Relaxed structures from a DFT study of S on C's site in SiC (P63mc); 4H polytype

They can include metastable forms, forms that only their symmetry keeps from distorting, and reference structures, such as a clean host or a free molecule. Many lattices were held, and may come from another functional. Learned potentials proposed many of the starting structures, and made any amorphous part.

A supercell with the defect (47 C, 1 S and 48 Si atoms), relaxed in r2SCAN:
96
Lattice="9.2337 5.3311 0 -9.2337 5.3311 0 0 5.3311 10.0772" pbc="T T T"
Si 1.539 2.669 0.003
Si -6.114 5.318 0.004
Si -3.026 5.33 0.036
Si -0.047 5.33 0.033
Si 3.038 5.318 0.005
Si -4.635 7.97 0.004
Si -1.539 7.997 0.001
Si 1.56 7.973 0.004
Si 4.614 7.997 0.003
Si 5.939 5.203 0.086
Si 0.215 10.54 0.085
Si -1.537 3.267 0.22
C 1.534 2.665 1.892
C -6.154 5.329 1.892
C 3.078 5.327 1.891
C 6.136 5.318 1.915
C -3.114 5.36 1.92
C 0.035 5.361 1.917
C -4.628 7.998 1.892
C -1.539 7.997 1.89
C 1.548 8 1.893
C 4.619 7.993 1.891
C 0.019 10.65 1.914
C -1.541 2.641 1.962
Si -1.54 4.472 2.448
Si 0.003 1.774 2.531
Si -4.617 4.45 2.523
Si 4.593 4.429 2.535
Si 1.543 4.451 2.523
Si -6.158 7.1 2.524
Si -3.093 7.111 2.524
Si 0.017 7.114 2.526
Si 3.078 7.099 2.521
Si 6.153 7.105 2.533
Si -1.537 9.771 2.517
Si 1.563 9.762 2.536
C 1.55 4.433 4.414
C -1.536 4.453 4.395
C -6.155 7.101 4.415
C -3.077 7.116 4.415
C 0.001 7.116 4.416
C 3.079 7.1 4.415
C 6.15 7.107 4.421
C -4.618 9.769 4.422
C -1.537 9.787 4.403
C 1.544 9.769 4.422
C 4.61 9.763 4.414
C 0.007 12.438 4.42
Si -3.082 5.324 4.997
Si 0.008 5.325 4.998
Si 3.079 5.328 5.042
Si -7.69 7.992 5.041
Si -4.62 7.993 5.036
Si -1.538 8.016 5.01
Si 1.544 7.993 5.036
Si 4.614 7.991 5.041
Si 7.696 8.012 5.018
Si -3.079 10.667 5.039
Si 0.004 10.667 5.039
Si 3.079 10.659 5.042
C 0.018 5.324 6.901
C -4.621 7.992 6.921
C -1.539 8.015 6.899
C 1.544 7.993 6.92
C 4.615 7.993 6.928
C -6.152 10.658 6.929
C -3.075 10.662 6.923
C -0.001 10.663 6.922
C 3.074 10.659 6.93
C 6.138 10.655 6.899
C -1.538 13.336 6.914
C 1.542 13.325 6.929
Si -1.54 6.219 7.32
Si 1.551 6.222 7.55
Si 6.153 8.877 7.546
Si 0.002 14.208 7.547
Si -6.155 8.883 7.561
Si -3.09 8.888 7.552
Si 0.011 8.89 7.551
Si 3.076 8.883 7.561
Si -4.612 11.549 7.569
Si -1.538 11.561 7.553
Si 1.533 11.55 7.569
Si 4.605 11.552 7.55
C -3.137 8.901 9.423
C 0.06 8.905 9.419
C 6.137 8.857 9.448
C -1.537 11.593 9.432
C 0.017 14.192 9.449
C 1.573 6.217 9.451
S -1.545 6.286 9.487
C -6.152 8.881 9.455
C 3.073 8.88 9.454
C -4.602 11.548 9.457
C 4.581 11.546 9.451
C 1.525 11.552 9.46

A supercell with the defect (47 C, 1 S and 48 Si atoms), relaxed in HSE06:
96
Lattice="9.2337 5.3311 0 -9.2337 5.3311 0 0 5.3311 10.0772" pbc="T T T"
Si 1.539 2.669 0.002
Si -6.114 5.319 0.004
Si -3.029 5.331 0.035
Si -0.044 5.332 0.032
Si 3.038 5.318 0.004
Si -4.635 7.97 0.003
Si -1.539 7.997 0.001
Si 1.56 7.973 0.003
Si 4.614 7.998 0.003
Si 5.939 5.202 0.085
Si 0.214 10.54 0.084
Si -1.537 3.272 0.223
C 1.535 2.664 1.892
C -6.155 5.329 1.891
C 3.078 5.327 1.891
C 6.136 5.318 1.915
C -3.113 5.359 1.92
C 0.034 5.36 1.917
C -4.627 7.998 1.892
C -1.539 7.997 1.891
C 1.547 8 1.893
C 4.619 7.993 1.891
C 0.019 10.65 1.914
C -1.541 2.641 1.963
Si 0.003 1.774 2.531
Si -4.617 4.449 2.523
Si 4.593 4.429 2.536
Si -1.54 4.473 2.452
Si 1.543 4.45 2.522
Si -6.157 7.1 2.523
Si -3.092 7.111 2.524
Si 0.016 7.114 2.526
Si 3.078 7.099 2.52
Si 6.153 7.105 2.533
Si -1.537 9.771 2.517
Si 1.563 9.762 2.536
C 1.55 4.433 4.414
C -1.536 4.454 4.397
C -6.155 7.1 4.415
C -3.077 7.116 4.415
C 0.001 7.116 4.416
C 3.078 7.1 4.414
C 6.15 7.107 4.421
C -4.618 9.768 4.423
C -1.537 9.787 4.403
C 1.544 9.769 4.422
C 4.609 9.763 4.414
C 0.007 12.438 4.42
Si -3.083 5.324 4.996
Si 0.008 5.324 4.998
Si 3.079 5.328 5.042
Si -7.69 7.991 5.04
Si -4.62 7.993 5.036
Si -1.538 8.017 5.009
Si 1.544 7.993 5.036
Si 4.614 7.991 5.04
Si 7.696 8.011 5.018
Si -3.079 10.666 5.039
Si 0.004 10.667 5.038
Si 3.079 10.659 5.042
C 0.019 5.324 6.901
C -4.621 7.992 6.922
C -1.538 8.015 6.899
C 1.544 7.993 6.921
C 4.615 7.993 6.928
C -6.152 10.658 6.929
C -3.075 10.662 6.923
C -0.001 10.663 6.922
C 3.074 10.659 6.93
C 6.137 10.654 6.899
C -1.538 13.336 6.914
C 1.542 13.325 6.929
Si -1.54 6.218 7.318
Si 6.153 8.877 7.545
Si 0.003 14.208 7.547
Si 1.551 6.222 7.55
Si -6.155 8.883 7.561
Si -3.089 8.888 7.553
Si 0.011 8.89 7.552
Si 3.076 8.883 7.561
Si -4.612 11.549 7.568
Si -1.538 11.561 7.554
Si 1.533 11.55 7.569
Si 4.604 11.552 7.55
C -3.136 8.902 9.424
C 0.06 8.906 9.42
C 6.137 8.856 9.448
C -1.537 11.592 9.432
C 0.018 14.192 9.449
C 1.574 6.218 9.451
S -1.545 6.285 9.487
C -6.153 8.881 9.455
C 3.073 8.88 9.454
C -4.603 11.548 9.457
C 4.581 11.546 9.451
C 1.526 11.553 9.459

A supercell with the defect (47 C, 1 S and 48 Si atoms), relaxed in PBEsol:
96
Lattice="9.2337 5.3311 0 -9.2337 5.3311 0 0 5.3311 10.0772" pbc="T T T"
Si -4.623 2.673 0.007
Si 1.543 2.676 0.007
Si 4.596 2.659 0.011
Si -6.132 5.317 0.011
Si 3.055 5.32 0.015
Si -3.074 5.361 0.016
Si -0.001 5.357 0.013
Si -1.542 7.995 0.006
Si 1.564 7.992 0.009
Si -1.533 3.047 0.133
Si 5.859 5.154 0.125
Si 0.265 10.513 0.116
C -1.541 2.677 1.937
C 1.536 2.667 1.893
C -6.152 5.335 1.894
C -3.088 5.344 1.898
C 0.007 5.346 1.897
C 3.069 5.335 1.896
C 6.144 5.33 1.933
C -4.626 7.992 1.896
C -1.541 8.002 1.894
C 1.542 7.996 1.895
C 4.617 7.996 1.893
C 0.011 10.66 1.929
Si 0.002 1.776 2.528
Si 4.591 4.433 2.52
Si -4.614 4.453 2.515
Si -1.54 4.475 2.508
Si 1.542 4.454 2.516
Si -6.153 7.099 2.528
Si -3.09 7.107 2.517
Si 0.011 7.111 2.523
Si 3.074 7.098 2.522
Si 6.154 7.11 2.535
Si -1.536 9.781 2.52
Si 1.562 9.765 2.524
C -1.533 4.449 4.41
C 1.55 4.435 4.409
C -6.155 7.103 4.418
C -3.075 7.111 4.412
C 0.003 7.111 4.414
C 3.083 7.103 4.416
C 6.155 7.11 4.42
C -4.616 9.768 4.417
C -1.534 9.784 4.408
C 1.548 9.768 4.417
C 4.614 9.766 4.408
C 0.006 12.44 4.416
Si -3.087 5.327 5.003
Si 0.016 5.327 5.004
Si 3.083 5.329 5.036
Si -7.689 7.994 5.038
Si -4.618 7.996 5.032
Si -1.537 8.014 5.007
Si 1.546 7.995 5.032
Si 4.616 7.994 5.038
Si 7.698 8 5.026
Si -3.079 10.665 5.034
Si 0.008 10.666 5.033
Si 3.08 10.66 5.038
C 0.019 5.325 6.905
C -4.617 7.998 6.922
C -1.538 8.021 6.905
C 1.541 7.997 6.921
C 4.614 7.998 6.927
C -6.154 10.662 6.925
C -3.078 10.667 6.924
C 0.001 10.667 6.922
C 3.077 10.662 6.928
C 6.138 10.654 6.903
C -1.537 13.332 6.917
C 1.542 13.33 6.927
Si -1.54 6.225 7.318
Si 0.012 8.897 7.549
Si 6.154 8.876 7.548
Si 1.551 6.228 7.552
Si -6.154 8.887 7.559
Si -3.089 8.895 7.551
Si 3.075 8.887 7.561
Si -4.618 11.555 7.564
Si -1.538 11.558 7.557
Si 1.538 11.556 7.564
Si 4.607 11.559 7.553
Si 0.001 14.208 7.55
C 1.574 6.235 9.447
C 6.146 8.843 9.439
C -6.148 8.886 9.449
C -3.113 8.918 9.442
C 0.041 8.923 9.437
C 3.069 8.886 9.45
C -1.539 11.567 9.449
C 4.578 11.567 9.446
C 0.007 14.186 9.445
S -1.558 6.245 9.501
C -4.621 11.558 9.456
C 1.536 11.562 9.456

A supercell with the defect (47 C, 1 S and 48 Si atoms), relaxed in RPBE:
96
Lattice="9.2337 5.3311 0 -9.2337 5.3311 0 0 5.3311 10.0772" pbc="T T T"
Si 1.543 2.672 0.006
Si -6.125 5.317 0.008
Si -3.056 5.346 0.024
Si -0.019 5.344 0.021
Si 3.048 5.319 0.01
Si -4.636 7.982 0.007
Si -1.54 7.995 0.004
Si 1.562 7.986 0.007
Si 4.61 8.001 0.006
Si 5.904 5.181 0.104
Si 0.241 10.526 0.101
Si -1.535 3.162 0.179
C 1.535 2.665 1.894
C -6.152 5.332 1.893
C -3.099 5.349 1.908
C 3.074 5.33 1.893
C 6.14 5.324 1.925
C 0.019 5.35 1.905
C -4.626 7.994 1.894
C -1.54 7.999 1.893
C 1.544 7.997 1.894
C 4.618 7.994 1.893
C 0.014 10.655 1.923
C -1.542 2.658 1.954
Si 0.003 1.773 2.531
Si 4.592 4.43 2.527
Si -4.615 4.451 2.519
Si -1.54 4.473 2.484
Si 1.542 4.452 2.519
Si -6.155 7.099 2.526
Si -3.091 7.107 2.52
Si 0.014 7.111 2.525
Si 3.075 7.097 2.521
Si 6.153 7.105 2.536
Si -1.536 9.777 2.519
Si 1.562 9.763 2.527
C 1.55 4.434 4.411
C -1.534 4.451 4.403
C -6.155 7.101 4.416
C -3.076 7.113 4.413
C 0.001 7.113 4.415
C 3.08 7.101 4.414
C 6.152 7.108 4.421
C -4.618 9.768 4.419
C -1.536 9.785 4.406
C 1.546 9.769 4.418
C 4.612 9.764 4.411
C 0.007 12.439 4.419
Si -3.085 5.326 5
Si 0.012 5.326 5.002
Si 3.081 5.328 5.038
Si -7.689 7.993 5.04
Si -4.619 7.994 5.032
Si -1.538 8.015 5.008
Si 1.545 7.994 5.032
Si 4.614 7.993 5.04
Si 7.697 8.005 5.022
Si -3.08 10.665 5.036
Si 0.006 10.666 5.035
Si 3.079 10.66 5.039
C 0.019 5.324 6.905
C -4.619 7.995 6.92
C -1.538 8.02 6.904
C 1.542 7.995 6.919
C 4.614 7.996 6.928
C -6.153 10.66 6.927
C -3.077 10.665 6.924
C 0 10.665 6.922
C 3.075 10.661 6.928
C 6.137 10.654 6.902
C -1.538 13.334 6.915
C 1.542 13.328 6.928
Si -1.54 6.222 7.321
Si 0.012 8.893 7.549
Si 6.154 8.876 7.547
Si 0.001 14.207 7.549
Si 1.551 6.226 7.551
Si -6.154 8.885 7.56
Si -3.09 8.892 7.551
Si 3.076 8.885 7.561
Si -4.616 11.552 7.566
Si -1.538 11.559 7.556
Si 1.536 11.554 7.567
Si 4.606 11.556 7.552
C 1.574 6.228 9.448
C 6.144 8.849 9.443
C -3.129 8.91 9.431
C 0.054 8.914 9.427
C -1.538 11.577 9.442
C 4.58 11.558 9.448
C 0.01 14.188 9.445
S -1.55 6.279 9.501
C -6.151 8.884 9.451
C 3.072 8.884 9.452
C -4.612 11.554 9.456
C 1.531 11.559 9.458
